Simulation summary

HSE06 on r2SCAN geometries gives an O atom (bonded to 1 In, 1 Ga and 2 Zn at 1.90 to 2.19 Å) in amorphous InGaZnO4 of low density (5.24 g/cm³) (defect-free, quenched sample 5) (remark: such values missed their lab check; a learned potential made the glass; the sign means little, as η is near 1) a quadrupole coupling C_Q of ¹⁷O of -3.20 MHz. harmonic transition-state theory on optB88-vdW//rev-vdW-DF2 predicts that the reaction Ru(Cp)* → Ru* + (Cp)* on Ru(10-11) (remark: the same calculation in rev-vdW-DF2 missed its lab check on barriers; the saddle has no imaginary mode on a rigid slab; the barrier may be too low, as DFT didn't follow the whole path; DFT didn't follow the whole path) has a log10 of the forward rate constant in s⁻¹ (200 °C) of 3.7, a log10 of the forward rate constant in s⁻¹ (300 °C) of 5.1, a log10 of the forward rate constant in s⁻¹ (400 °C) of 6.1 and a log10 of the backward rate constant in s⁻¹ (300 °C, per site at unit coverages) of 5.1. HSE06 hybrid DFT gives Cu_i-Al_Si in α-quartz SiO2 (charge +1, spin 1/2, about C1 symmetry, nucleus: Al with 4 O at 1.67 to 1.81 Å, part of the defect, 2.73 Å from the atom with the most spin) (remark: the sign means little, as η is near 1) a quadrupole coupling eQVzz/h of ²⁷Al of -14.5 MHz and a field-gradient asymmetry η of 0.90. HSE06 ΔSCF on r2SCAN+rVV10 geometries predicts that a Cl atom (in Cl2HHfO; bonded to Hf) of the adsorbed product of the step O-HfCl3* + H2O → O-HfCl2(OH)* + HCl (earlier: HfCl4 binds at O-H and loses Cl as HCl) on hydroxylated monoclinic HfO2(-111) surface (2.3 terminal OH/nm², 2.3 bridging OH/nm²) (surface coverage 0.76 nm⁻²) (remark: its lab check passed, but had no case like this; the product may have lower forms) has a core-level Cl 2p3/2 binding energy (from the vacuum level of the adsorbate-free surface, calibrated to one measured line) of 203.91 eV. rev-vdW-DF2//r2SCAN+rVV10 predicts that Mo(CO)6 on Si(111) whose top Si atoms each carry one H (0.87 intact molecules per nm²) (remark: not checked against measurements) has an adsorption energy (negative if bound) of -0.28 eV.